DFT results

LiErSe₂ (space group R3̄m, #166), (101̄7) surface plane, top layer half a plane of Li, then Se
functional: r²SCAN
γ_surf: 0.45 J/m²

wurtzite GaN, F–Sn defect pair (F_N–Sn_Ga)
functional: r²SCAN
Eb ((F_N-Sn_Ga)••• from F_N•• + Sn_Ga•, positive means attraction): -1.34 eV
Eb ((F_N-Sn_Ga)• from F_N× + Sn_Ga•, positive means attraction): 1.48 eV